First-principles data

| Crystal | Symmetry | System | Functional | Result |
|---|---|---|---|---|
| cubic La3CoSn | #221 | +1.6% biaxial strain in the (111) plane, other dimensions held | PBEsol | density of states within about 0.2 eV of the Fermi level 0.778 states/eV per atom; energy relative to the unstrained cell 5.652 meV/atom; mean in-plane stress, positive in tension 1.953 GPa |
| ScZrP2 | R-3m | - | LDA | density of states within about 0.2 eV of the Fermi level 0.374 states/eV per atom; mean Fermi velocity 6.352 10⁵ m/s |
| cubic VRh3 | #221 | - | SCAN | density of states within about 0.2 eV of the Fermi level 0.509 states/eV per atom; mean Fermi velocity 5.232 10⁵ m/s |
| ZrSeTe | P-3m1 | - | r2SCAN+rVV10 | density of states within about 0.2 eV of the Fermi level 0.117 states/eV per atom |
| Ba2AuIn3 | Cm | - | r2SCAN | density of states within about 0.2 eV of the Fermi level 0.640 states/eV per atom; Drude plasma energy (mean over directions) 2.880 eV; resistivity times mean free path, ρλ (mean over directions) 24.59 10⁻¹⁶ Ω m² |
| tetragonal ScZr2Mg | #119 | - | SCAN | density of states within about 0.2 eV of the Fermi level 1.202 states/eV per atom; mean Fermi velocity 2.482 10⁵ m/s |
| tetragonal Sr2Li2CoO2S2 | #139 | +1.5% uniaxial strain along [001], other dimensions held | LDA | density of states within about 0.2 eV of the Fermi level 0.349 states/eV per atom; spin polarisation near the Fermi level -68.82 %; largest spin moment on one atom 1.585 μB |
| monoclinic Pt5Cd | #12 | - | rVV10 | density of states within about 0.2 eV of the Fermi level 1.071 states/eV per atom |
| cubic HfAuCuAl | #216 | on the lattice of HfIrCuAl | HISS | density of states within about 0.2 eV of the Fermi level 0.247 states/eV per atom; mean Fermi velocity 9.098 10⁵ m/s |
| tetragonal Ca3Ag2Al | #123 | - | r2SCAN+SOC | density of states within about 0.2 eV of the Fermi level 0.618 states/eV per atom |
| cubic BaSr | #221 | - | r2SCAN+D4 | density of states within about 0.2 eV of the Fermi level 1.466 states/eV per atom; mean Fermi velocity 2.599 10⁵ m/s |
| Ba2ScHfO6 | Fm-3m | - | r2SCAN | density of states within about 0.2 eV of the Fermi level 0.725 states/eV per atom |